First-principles data

DFT (LDA) gives CaTe (Pm-3m) (at 1.5 GPa) (remark: doubtful: it includes the strain energy of another functional's geometry) an enthalpy relative to the NiAs-type phase of 239.7 meV per atom.

DFT-r2SCAN predicts that rhombohedral zinc silicon nitride (ZnSiN$_2$) (R$\bar{3}$m, #166) (under uniaxial strain of +1.5% in the [0001] direction, other dimensions fixed) has a calculated minimum direct band gap of 3.379 eV.

DFT-r2SCAN predicts that cubic PdTiZn$_2$ (F$\bar{4}$3m, #216) has a bulk resistivity at room temperature of 44.7 μΩ·cm.

HSEsol gives tetragonal BCaNi$_3$ (P4mm, #99) a minimum optical phonon frequency ω$_{min}$ at the Γ point (imaginary modes negative) of 167.5 cm^-1.

DFT-r2SCAN predicts that Na3PS3 (R3m) (remark: doubtful) has a directional harmonic mean hole mass ⟨1/m$_h$*⟩⁻¹ of 0.867 m_e.

DFT-HSE06 predicts that orthorhombic PtSSn (Pca2$_1$, #29) (remark: doubtful: it includes the strain energy of another functional's geometry) has a formation energy of -0.69 eV/atom.

DFT-r2SCAN predicts that orthorhombic AlGaSb$_2$ (Pmm2, #25) (remark: doubtful) has an effective mass of electrons of 0.15 m_e.

SG4 predicts that rhombohedral IrSrZn$_2$ (R3m, #160) (-4.5% (0001) biaxial strain) (remark: without LO-TO splitting) has a highest-frequency Γ mode without LO–TO splitting of 292 cm^-1.

DFT (LDA) gives monoclinic I$_4$InK$_2$Na (P2/m, #10) (+1.5% [010] uniaxial strain) a strain-induced change in total energy of 0.351 meV per atom and a σ (uniaxial, tension positive) of 0.201 GPa.

PET-OMat-S (machine-learned potential) gives hexagonal Al$_2$NiPtTi$_2$ (P$\bar{6}$m2, #187) a stiffness matrix element C44 of 26.49 GPa, a Hill-averaged Poisson ratio of 0.358, a longitudinal sound speed in the polycrystalline material of 5.225 km s⁻¹, a polycrystalline transverse sound velocity of 2.454 km s⁻¹ and a θ$_D$ from the mean sound velocity of 335.2 K.

r2SCAN+SOC predicts that Pd5AgSi (P4/mmm) has a volume of 15.4 Å3/atom.

DFT-PBEsol gives cubic AgCa$_2$In (Fm$\bar{3}$m, #225) (remark: without LO-TO splitting) a highest-frequency Γ mode without LO–TO splitting of 188 cm^-1.

DFT-r2SCAN predicts that tetragonal CaCuGeSi$_2$ (I4mm, #107) (keeping the CaPtGeSi$_2$ lattice) has a bulk resistivity at room temperature of 25.0 μΩ·cm.

In experiments on unstrained TiO2 (anatase, I41/amd), the smallest direct gap is 3.5 eV. DD-r2SCANH predicts that baddeleyite-type titanium(IV) oxide (shear strain of +3% between the [100] and [010] directions) has a calculated minimum direct band gap of 4.062 eV.

mBEEF gives monoclinic GeSiW (C2/c, #15) (remark: doubtful: it includes the strain energy of another functional's geometry) a formation energy of 0.06 eV/atom.

DFT-r2SCAN predicts that monoclinic Mg$_6$NbPb$_3$Ti$_2$ (C2/m, #12) has a density of 6.462 g cm⁻³, an average nearest-neighbor distance of 3.027 Å, an a-axis length of 10.72 Å, a b-axis length of 6.079 Å, a c lattice constant of 7.538 Å and a conventional unit-cell parameter β of 91.42 degrees.

DFT-HSE06 gives rhombohedral Cd$_4$S$_6$SeZn$_3$ (R3m, #160) (-0.5% (0001) biaxial strain) a calculated bandgap energy of 1.70 eV.

DFT-PBEsol gives monoclinic PS$_2$Se$_2$Tl (C2, #5) a volume of 26.1 Å3/atom.

DFT-PBEsol gives orthorhombic CaGaSi (Pmmm, #47) a density of states within about 0.2 eV of the Fermi energy of 0.351 states/eV per atom, a direction-averaged ω$_p$ of 4.365 eV and an orientation-averaged ρλ product of 18.61 10⁻¹⁶ Ω m².

DFT-r2SCAN predicts that tetragonal Ag$_3$Mg$_4$RbSb$_4$ (I4mm, #107) has a density of 4.452 g cm⁻³, an average nearest-neighbor distance of 2.984 Å, an a-axis length of 6.236 Å, a c lattice constant of 19.05 Å, a mean bond length at the Rb site for 9-fold coordination of 4.042 Å and a mean bond length at the Ag site for 9-fold coordination of 3.118 Å.

revPBE0 predicts that tetragonal F$_6$InNaRb$_2$ (I4/m, #87) (remark: doubtful) has a minimum optical phonon frequency ω$_{min}$ at the Γ point (imaginary modes negative) of 25.66 cm^-1.

HSE06+D3(BJ) predicts that rhombohedral aluminium monotelluride (AlTe) (R$\bar{3}$m, #166) (-1.5% (0001) biaxial strain) has a calculated bandgap energy of 1.62 eV.

When CdO (Fm-3m) is measured, the smallest direct gap is 2.29 eV (polycrystal, Burstein-shifted, degenerate n-type, 0.9-1.6e20 electrons per cm3, photocurrent quantum-yield spectra). DFT-HSE06 predicts that rock-salt cadmium monoxide (-1.2% (001) biaxial strain) has a calculated minimum direct band gap of 2.285 eV, a strain-induced change in total energy of 2.500 meV per atom and an average in-plane normal stress (+ tensile, − compressive) of -2.642 GPa.

DFT-r2SCAN gives cubic InMgSc$_2$ (Fm$\bar{3}$m, #225) a density of states within about 0.2 eV of the Fermi energy of 0.775 states/eV per atom, a mean Fermi speed of 2.734 10⁵ m/s, a Hill shear modulus of 35.31 GPa, a VRH Young's modulus of 89.74 GPa, a stiffness matrix element C11 of 80.47 GPa and a stiffness matrix element C12 of 57.54 GPa.

DFT-r2SCAN predicts that monoclinic CdSSeZn (Cm, #8) (-1% (001) biaxial strain) has a volume of 23.8 Å3/atom.

Experiment gives unstrained RuAl (CsCl type (B2), Pm-3m) a density of 7.87 g/cm³ (theoretical density). DFT-r2SCAN predicts that B2 ruthenium monoaluminide (Pm$\bar{3}$m, #221) (+1.5% (110) biaxial strain) has a density of 7.867 g cm⁻³, an average nearest-neighbor distance of 2.578 Å, a minimum first-shell distance around Ru of 2.578 Å, a maximum distance from Ru to its first-shell neighbors of 2.621 Å and an ε$_⊥$ (normal to the (110) plane) of -1.036 %.

DFT-r2SCAN predicts that tetragonal AgGaSn$_2$ (P4/mmm, #123) (remark: without LO-TO splitting) has a highest-frequency Γ mode without LO–TO splitting of 112 cm^-1.

DFT-r2SCAN gives monoclinic Hf$_2$O$_6$Zr (Cm, #8) a volume of 13.1 Å3/atom.

DFT-PBEsol predicts that orthorhombic dititanium monoxide (Ti$_2$O) (Pnnm, #58) has a volume of 11.8 Å3/atom.

r2SCAN+SOC predicts that NbIn3 (I4/mmm) has a density of states within about 0.2 eV of the Fermi energy of 0.169 states/eV per atom.

M08-SO predicts that tetragonal AuKSe$_2$ (P4/mbm, #127) has a calculated minimum direct band gap of 4.022 eV.

HSE06+BSE gives Ca2LiO2Br (R-3m) a binding energy of the lowest Q = 0 exciton of 0.534 eV, a lowest bright exciton energy of 4.129 eV and a refractive index n at 589 nm with electron-hole interaction of 1.969.